DFT results

Task: estimate the r2SCAN result for Ir on Si's site in ZrSiO4 (I41/amd).
Answer: distance from the Ir atom to its nearest neighbour, O (charge 0) 1.86 Å, displacement of the Ir atom from the lattice site (charge 0) 0.02 Å, distance from the Ir atom to its nearest neighbour, O (charge -2) 1.96 Å, displacement of the Ir atom from the lattice site (charge -2) 0.86 Å, distance from the Ir atom to its nearest neighbour, O (charge -4) 1.98 Å and displacement of the Ir atom from the lattice site (charge -4) 0.85 Å

Task: estimate the r2SCAN result for Ir on La's site in hexagonal La2O3 (P-3m1) (remark: this charge state isn't settled).
Answer: distance from the Ir atom to its nearest neighbour, O (charge +6) 1.91 Å and displacement of the Ir atom from the lattice site (charge +6) 0.50 Å